La2Ni3Si (space group Fmmm, No. 69)
functional: r²SCAN
DOS at the Fermi level: 0.62 per eV per atom

KLi6ZrO6 (space group R-3m, No. 166)
functional: r²SCAN
DOS at the Fermi level: 0.43 per eV per atom

Pd14CuSn (space group Amm2, No. 38)
functional: r²SCAN
DOS at the Fermi level: 1.15 per eV per atom

Sr5Al5Ge (space group P-6m2)
functional: r²SCAN
DOS at the Fermi level: 0.37 per eV per atom

Tl2Co3AcF12 (space group R-3, No. 148)
functional: r²SCAN+U
DOS at the Fermi level: 0.25 per eV per atom

Hf3Ge (space group P42/n, No. 86)
functional: r²SCAN
DOS at the Fermi level: 0.76 per eV per atom

PdAg6Au12 (space group R-3, No. 148)
functional: r²SCAN
DOS at the Fermi level: 0.28 per eV per atom

La8As3Se4S (space group R-3m, No. 166)
functional: r²SCAN+rVV10
DOS at the Fermi level: 0.36 per eV per atom

ZnGe13Si17P (space group P1, No. 1)
functional: r²SCAN
DOS at the Fermi level: 0.15 per eV per atom

Sc2Co3Ge5 (space group Cmc21, No. 36)
functional: r²SCAN
DOS at the Fermi level: 0.45 per eV per atom

SrPdAl4 (space group Pmma, No. 51)
functional: r²SCAN
DOS at the Fermi level: 0.28 per eV per atom

Fe2Ni7 (space group P-62m, No. 189)
functional: r²SCAN
DOS at the Fermi level: 0.80 per eV per atom

YPtAl (space group Pnma)
functional: r²SCAN
DOS at the Fermi level: 0.47 per eV per atom

Ti2SbTe2 (space group R-3m)
functional: r²SCAN+rVV10
DOS at the Fermi level: 0.61 per eV per atom

Co3Ni (space group Cmmm)
functional: r²SCAN
DOS at the Fermi level: 0.84 per eV per atom

LaPtGaSi (space group Cmcm)
functional: r²SCAN
DOS at the Fermi level: 0.41 per eV per atom

Ti2PtAu (space group P4/mmm, No. 123)
functional: r²SCAN
DOS at the Fermi level: 0.72 per eV per atom

NiPd2Cu3 (space group P4/mmm, No. 123)
functional: r²SCAN
DOS at the Fermi level: 0.47 per eV per atom

MnFePt2 (space group Cmmm, No. 65)
functional: r²SCAN
DOS at the Fermi level: 0.51 per eV per atom

LaAu3Al (space group P63/mmc, No. 194)
functional: r²SCAN
DOS at the Fermi level: 0.74 per eV per atom

LaCu3Si2 (space group C2/m, No. 12)
functional: r²SCAN
DOS at the Fermi level: 0.31 per eV per atom

Ba10Sr6Ca (space group P-31m, No. 162)
functional: r²SCAN
DOS at the Fermi level: 1.04 per eV per atom

Pd5Ga3 (space group Pbam, No. 55)
functional: r²SCAN
DOS at the Fermi level: 0.39 per eV per atom

Ba10Sb4O3 (space group I4/mmm, No. 139)
functional: r²SCAN+rVV10
DOS at the Fermi level: 0.42 per eV per atom